According to DFT-HSE06, a-As39Ge11.5Te37.1Se12.4 (remark: a learned potential made the glass) has a calculated band gap (tail states excluded) of 1.53 eV.